Simulation summary

Crystal & System & Theory & Remark & Result \\
\hline
Ru(0001) (clean surface) & Cl atom (bonded to Mo, and to Ru of the surface; one of 2 alike) of intact adsorbed MoCl5, at a coverage of 0.99/nm² & r2SCAN+rVV10 & - & Cl-Mo bond distance 2.40 angstrom; Cl–Ru(surf) bond length 2.39 angstrom; vertical offset Δz from the highest non-H atom of the pre-adsorption surface 2.4 angstrom \\
clean (010)-oriented NiSi surface (Pnma convention, b shorter than a and c) & Cl atom (bonded to Mo, and to Ni of the surface) of intact adsorbed MoCl5, at a coverage of 0.89/nm² & r2SCAN+rVV10 & the thin slab distorts; the surface is metastable, as it has a lower form; partly dissociated, with a bond stretched by over 18%; at best metastable, as a reacted form is lower & Cl-Mo bond distance 2.41 angstrom; Cl–Ni(surf) bond length 2.26 angstrom; vertical offset Δz from the highest non-H atom of the pre-adsorption surface 2.4 angstrom \\
OH-terminated α-cristobalite SiO$_2$(101) bearing 4.9 single Si–OH groups per square nanometer & Cl atom (in Cl2H2MoNO; bonded to Mo; accepting an H bond from O; one of 2 alike) of the adsorbed product of the step O-MoOCl3* + NH3 → O-MoOCl2(NH2)* + HCl (earlier: MoOCl4 binds at O-H and loses Cl as HCl), at a coverage of 0.61/nm² & r2SCAN+rVV10 & the product may have lower forms & Cl-Mo bond distance 2.40 angstrom; length of the hydrogen bond accepted from oxygen, measured between H and the acceptor 2.37 angstrom; vertical offset Δz from the highest non-H atom of the pre-adsorption surface 2.8 angstrom \\
clean GaN(10$\bar{1}$0) surface & Cl atom (in Cl2MoO2; bonded to Mo, and to Ga of the surface) of reacted MoO2Cl2 (split into ClMoO2 (on Ga and N) and Cl (on Ga)), at a coverage of 1.01/nm² & r2SCAN+rVV10 & other products may be lower & Cl-Mo bond distance 2.89 angstrom; Cl–Ga(surf) bond length 2.21 angstrom; vertical offset Δz from the highest non-H atom of the pre-adsorption surface 2.2 angstrom \\
amorphous InGaZnO$_4$ with 6.9 OH groups/nm² & Cl atom (in ClMoO2; bonded to Mo) of reacted MoO2Cl2 (split into ClMoO2 (on O) and Cl (on Ga)), at a coverage of 0.86/nm² & r2SCAN+rVV10 & one small patch, and a learned potential made the glass; the surface is metastable, as it has a lower form; other products may be lower & Cl-Mo bond distance 2.27 angstrom; vertical offset Δz from the highest non-H atom of the pre-adsorption surface 2.5 angstrom \\
bare Co(0001) & Cl atom (in Cl3Mo; bonded to Mo) of the adsorbed product of the step MoCl4* → MoCl3* + Cl* (earlier: MoCl5 dissociates at its bond to Cl), coverage 1.19 per nm² & r2SCAN+rVV10 & the product may have lower forms & Cl-Mo bond distance 2.29 angstrom; vertical offset Δz from the highest non-H atom of the pre-adsorption surface 2.9 angstrom \\